Within ωB97M-V//PBE0-D3(BJ), the gas-phase reaction Zr(OSiMe3)4 → Zr(OSiMe3)3 + OSiMe3 (remark: not checked against measurements) is found to have a BDE at 298 K of 564.8 kJ mol⁻¹, a Gibbs free energy of reaction at 298 K and 1 bar of 501 kJ mol⁻¹, a Gibbs free energy of reaction at 500 K and 1 bar of 455 kJ mol⁻¹ and a Gibbs free energy of reaction at 700 K and 1 bar of 409 kJ mol⁻¹.
Within HSE06 on r2SCAN geometries, an O atom (bonded to 3 In at 2.09 to 2.17 Å) in am-In2O3 (defect-free, quenched sample 3) (remark: such values missed their lab check; a learned potential made the glass) is found to have an oxygen-17 quadrupolar coupling C_Q of 5.25 MHz.
Trichloro(propyl)silane adsorbed on amorphous Si3N4 with 4.3 NH2 and 4.3 NH per nm² (1.16 nm² cell, gas at 10 Pa) was studied in transition-state theory on HSE06-D3(BJ)//r2SCAN+rVV10 (remark: not checked against measurements; one patch of a glass that a learned potential made; the slab has a lower form), where its log10 of the equilibrium site occupancy (fraction of sites) by the intact molecule at 250 °C, neglecting reactions equals -6.2.
Within scalar-relativistic r2SCAN, a neutral Co atom interacting with a neutral Sn atom in vacuum (lowest electronic state found) is found to have an energy separation of the two lowest-lying electronic configurations found at an internuclear distance of 1.1 Å of 0.84 eV, an energy separation of the two lowest-lying electronic configurations found at an internuclear distance of 1.2 Å of 0.18 eV, an energy separation of the two lowest-lying electronic configurations found at an internuclear distance of 1.3 Å of 0.17 eV, an energy separation of the two lowest-lying electronic configurations found at an internuclear distance of 1.4 Å of 0.38 eV, an energy separation of the two lowest-lying electronic configurations found at an internuclear distance of 1.5 Å of 0.20 eV and an energy separation of the two lowest-lying electronic configurations found at an internuclear distance of 1.6 Å of 0.19 eV.
Within PBEsol on r2SCAN+rVV10 geometries, the layered Ruddlesden-Popper perovskite Ba2HfO4 (stress-free, space group I4/mmm, the ideal Ruddlesden-Popper cell's axes a ≤ b) (remark: this method missed its lab check) is found to have an electronic contribution to the permittivity along a of 4.40, an ε∞ (E ∥ b) of 4.40 and a high-frequency dielectric constant along c of 4.52.
EtI adsorbed on Si(100)-(2×1), with one Cl on each dimer atom (coverage 0.85 per nm², intact) was studied in r2SCAN+rVV10, where its slab deformation energy equals 0.00 eV, its adsorbate preparation energy equals 0.00 eV, its interaction energy between the deformed adsorbate and the deformed surface equals -0.29 eV and its nonlocal correlation contribution to the adsorption energy (dispersion) equals -0.19 eV.
A He interstitial defect in Ir (in the lowest form on its migration path) was studied in r2SCAN (remark: the same calculation in PBEsol missed its lab check), where its relaxation volume ΔV_rel equals 7.5 Å³.
interstitial H in amorphous In-Ga-O with an In/Ga atomic ratio of 1/2 (180-atom sample no. 6) was studied in HSE06 (relaxed in HSE06) (remark: a learned potential made the glass; the activation energy is too high, to judge by measurements), where its macroscopic migration barrier, highest saddle on the easiest long-range path minus deepest-site energy, q = +1 equals 1.25 eV.